Crystal  Symmetry  System  Method  Remark  Result
As2Te3  -  neutral As-on-Te antisite (6-fold site) in a sheet, 35-atom cell, As-rich  HSE06 hybrid DFT  doubtful: it includes the strain energy of another functional's geometry  E_f 0.75 eV
GeIr₂LaSi  I4mm, no. 107  -  PET-OMAD-S (machine-learned potential)  -  elastic stiffness coefficient c44 97.46 GPa; polycrystalline Poisson's ratio ν (Hill average) 0.241; speed of sound (longitudinal, polycrystalline) 4.819 km s⁻¹; polycrystalline shear wave velocity 2.815 km s⁻¹; ΘD (elastic) 356.4 K
Lu₂O₅Ti(001) surface  Cmcm, no. 63  10.3 Å thick  HSE06 hybrid DFT  -  average nearest-neighbor distance 1.995 Å; vertical distance between the film's topmost and bottommost nuclei 8.556 Å; shortest interatomic contact 1.768 Å
Co₅Pt₆W(010) surface  Cmmm, no. 65  11.3 Å thick  HSE06 hybrid DFT  -  density of states within about 0.2 eV of the Fermi energy 0.459 states/eV per atom; spin polarisation near the Fermi level 2.95 %; maximum atom-resolved spin moment 2.424 μB
CdHg₄Se₂Te₃  R3m, no. 160  -  DFT (PBEsol)  -  elastic stiffness coefficient c44 12.03 GPa; polycrystalline Poisson's ratio ν (Hill average) 0.360; speed of sound (longitudinal, polycrystalline) 2.898 km s⁻¹; polycrystalline shear wave velocity 1.354 km s⁻¹; ΘD (elastic) 142.6 K
cobalt(II) selenide  P3̄m1, no. 164  neutral cobalt self-interstitial, Co-rich case, periodic cell with 36 atoms  PET-OMat-S (machine-learned potential)  doubtful: it includes the strain energy of another functional's geometry  E_f 1.26 eV
ScZrIn  -  (100) film, about 8 Å thick  TASK  -  work function φ 2.44 eV
GaNZr₂(112̄0) surface  R3m, no. 160  6.4 Å thick  HSE06 hybrid DFT  -  computed band gap Eg 0.00 eV